Simulation summary

Task: estimate the r²SCAN+rVV10 result for a Si atom (bonded to 3 Cl and Si, and to 2 O of the surface) of intact adsorbed Si2Cl6 on OH-terminated m-HfO₂(1̄11) (terminal OH: 2.3 nm⁻², bridging OH: 2.3 nm⁻²) (adsorbed at an areal density of 0.76/nm²) (remark: partly dissociated, with a bond stretched by over 18%; at best metastable, as a reacted form is lower).
Answer: shortest Si–Cl bond 2.22 Å, d_max(Si–Cl) 2.50 Å, bond distance R(Si–Si) 2.36 Å, shortest adsorbate–surface Si–O distance 1.72 Å, longest adsorbate–surface Si–O bond 1.74 Å and perpendicular height above the outermost heavy atom of the adsorbate-free substrate 0.6 Å

Q: What does r²SCAN+rVV10 give for a Si atom (in Cl2Si; bonded to 2 Cl, and to 2 Ru of the surface) of reacted SiHCl3 (split into Cl2Si (on Ru), H (on Ru) and Cl (on Al and Ru)) on clean RuAl(110) (adsorbed at an areal density of 1.00/nm²) (remark: other products may be lower)?
A: The shortest Si–Cl bond is 2.09 Å, the d_max(Si–Cl) is 2.10 Å, the shortest adsorbate–surface Si–Ru distance is 2.30 Å, the longest adsorbate–surface Si–Ru bond is 2.39 Å and the perpendicular height above the outermost heavy atom of the adsorbate-free substrate is 1.9 Å.

Q: What does r²SCAN+rVV10 give for a Si atom (bonded to 3 Cl and Si) of intact adsorbed Si2Cl6 on Ru(0001), with a quarter layer of O in hcp hollows (2×2) (coverage 0.99 per nm²) (remark: at best metastable, as a reacted form is lower)?
A: The shortest Si–Cl bond is 2.04 Å, the d_max(Si–Cl) is 2.20 Å, the bond distance R(Si–Si) is 2.48 Å and the perpendicular height above the outermost heavy atom of the adsorbate-free substrate is 2.3 Å.

Task: estimate the r²SCAN+rVV10 result for a Si atom (in Cl3Si2; bonded to 3 Cl and Si) of the adsorbed product of the step O-H* + (O)2Si(SiCl3)Cl* → (O)3Si(SiCl3)* + HCl (earlier: Si2Cl6 binds at O-H and loses Cl as HCl, then the grafted group loses Cl as HCl to another O-H; SiCl3 = trichlorosilyl) on amorphous SiO2 with 4.1 OH per nm² (coverage 0.69 per nm²) (remark: one small patch, and a learned potential made the glass; the surface is metastable, as it has a lower form; the product may have lower forms).
Answer: shortest Si–Cl bond 2.03 Å, d_max(Si–Cl) 2.04 Å, bond distance R(Si–Si) 2.32 Å and perpendicular height above the outermost heavy atom of the adsorbate-free substrate 2.2 Å

Q: What does r²SCAN+rVV10 give for a Si atom (bonded to 3 Cl and Si; one of 2 alike) of intact adsorbed Si2Cl6 on clean Rh(111) surface (adsorbed at an areal density of 1.01/nm²) (remark: at best metastable, as a reacted form is lower)?
A: The shortest Si–Cl bond is 2.06 Å, the d_max(Si–Cl) is 2.07 Å, the bond distance R(Si–Si) is 2.36 Å and the perpendicular height above the outermost heavy atom of the adsorbate-free substrate is 3.2 Å.

Q: What does r²SCAN+rVV10 give for a Si atom (in Cl3Si; bonded to 3 Cl, and to Si of the surface) of reacted SiCl4 (split into Cl3Si (on Ni and Si) and Cl (on Si)) on bare NiSi (010) substrate (Pnma axes, b < a, c) (adsorbed at an areal density of 0.89/nm²) (remark: the thin slab distorts; the surface is metastable, as it has a lower form; other products may be lower)?
A: The shortest Si–Cl bond is 2.04 Å, the d_max(Si–Cl) is 2.12 Å, the bond distance r(Si–Si) to the surface is 2.34 Å and the perpendicular height above the outermost heavy atom of the adsorbate-free substrate is 2.2 Å.

Q: What does r²SCAN+rVV10 give for a Si atom (in Cl3Si; bonded to 3 Cl, and to O of the surface) of reacted SiCl4 (split into Cl3Si (on O and Zn) and Cl (on Ga)) on bare a-InGaZnO₄ (adsorbed at an areal density of 0.86/nm²) (remark: one small patch, and a learned potential made the glass; other products may be lower)?
A: The shortest Si–Cl bond is 2.01 Å, the d_max(Si–Cl) is 2.15 Å, the r(Si_ads–O_surf) is 1.58 Å and the perpendicular height above the outermost heavy atom of the adsorbate-free substrate is 0.9 Å.

Q: What does r²SCAN+rVV10 give for a Si atom (in Cl5Si2; bonded to 3 Cl and Si) of reacted Si2Cl6 (split into Cl5Si2 (on Al and O) and Cl (on Al)) on bare (0001) surface of α-Al₂O₃ (adsorbed at an areal density of 0.73/nm²) (remark: other products may be lower)?
A: The shortest Si–Cl bond is 2.03 Å, the d_max(Si–Cl) is 2.20 Å, the bond distance R(Si–Si) is 2.50 Å and the perpendicular height above the outermost heavy atom of the adsorbate-free substrate is 2.8 Å.

Task: estimate the r²SCAN+rVV10 result for a Si atom (in Cl4Si2; bonded to 3 Cl and Si, and to N of the surface) of the adsorbed product of the step N-H* + N-Si(SiCl3)Cl2* → (N)2Si(SiCl3)Cl* + HCl (earlier: Si2Cl6 binds at N-H and loses Cl as HCl; SiCl3 = trichlorosilyl) on (0001)-oriented β-Si₃N₄ with surface concentrations of 6.0 × 10¹⁴ NH₂/cm² and 6.0 × 10¹⁴ NH/cm² (adsorbed at an areal density of 0.67/nm²) (remark: the product may have lower forms).
Answer: shortest Si–Cl bond 2.09 Å, d_max(Si–Cl) 2.17 Å, bond distance R(Si–Si) 2.35 Å, r(Si_ads–N_surf) 2.07 Å and perpendicular height above the outermost heavy atom of the adsorbate-free substrate 1.7 Å

Q: What does r²SCAN+rVV10 give for a Si atom (in Cl3Si; bonded to 3 Cl, and to O of the surface) of reacted SiCl4 (split into Cl3Si (on O and Zr) and Cl (on Zr)) on bare monoclinic ZrO2(-111) (coverage 0.75 per nm²) (remark: other products may be lower)?
A: The shortest Si–Cl bond is 2.01 Å, the d_max(Si–Cl) is 2.08 Å, the r(Si_ads–O_surf) is 1.59 Å and the perpendicular height above the outermost heavy atom of the adsorbate-free substrate is 1.6 Å.

Task: estimate the r²SCAN+rVV10 result for a Si atom (in Cl5Si2; bonded to 3 Cl and Si) of reacted Si2Cl6 (split into Cl5Si2 (on Co) and Cl (on Co and Si)) on bare CoSi2(111), ending in a Si-Co-Si trilayer (coverage 0.91 per nm²) (remark: other products may be lower).
Answer: shortest Si–Cl bond 2.04 Å, d_max(Si–Cl) 2.06 Å, bond distance R(Si–Si) 2.41 Å and perpendicular height above the outermost heavy atom of the adsorbate-free substrate 3.4 Å

Q: What does r²SCAN+rVV10 give for a Si atom (bonded to 3 Cl and Si, and to Si of the surface) of intact adsorbed Si2Cl6 on bare C54-TiSi2(001) (coverage 0.64 per nm²) (remark: the thin slab distorts; the surface is metastable, as it has a lower form; partly dissociated, with a bond stretched by over 18%; at best metastable, as a reacted form is lower; a bond of the surface opens)?
A: The shortest Si–Cl bond is 2.09 Å, the d_max(Si–Cl) is 2.45 Å, the bond distance R(Si–Si) is 2.44 Å, the bond distance r(Si–Si) to the surface is 2.39 Å and the perpendicular height above the outermost heavy atom of the adsorbate-free substrate is 2.4 Å.

Q: What does r²SCAN+rVV10 give for a Si atom (in Cl2Si; bonded to 2 Cl, and to 3 Ir of the surface) of reacted SiHCl3 (split into Cl2Si (on Ir), H (on Ir) and Cl (on Ir)) on clean Ir(111) surface (adsorbed at an areal density of 0.98/nm²) (remark: other products may be lower)?
A: The shortest Si–Cl bond is 2.04 Å, the d_max(Si–Cl) is 2.14 Å, the shortest adsorbate–surface Si–Ir distance is 2.27 Å, the longest adsorbate–surface Si–Ir bond is 2.89 Å and the perpendicular height above the outermost heavy atom of the adsorbate-free substrate is 1.9 Å.

Q: What does r²SCAN+rVV10 give for a Si atom (bonded to 4 Cl, and to O of the surface) of intact adsorbed SiCl4 on OH-terminated MgO(111) with a bridging OH density of 13.1 nm⁻² (adsorbed at an areal density of 1.09/nm²) (remark: a bond of the surface opens)?
A: The shortest Si–Cl bond is 2.10 Å, the d_max(Si–Cl) is 2.29 Å, the r(Si_ads–O_surf) is 1.68 Å and the perpendicular height above the outermost heavy atom of the adsorbate-free substrate is 2.5 Å.